First-principles data

At the r2SCAN meta-GGA level, Fe4Co8GaSi3 [R-3m] shows a largest atomic moment of 3.06 μB, a magnetisation of 1.51 T, a size of the spin polarisation at Fermi level of 100 % and a lead of parallel spins over the best other order of 90 meV per magnetic atom.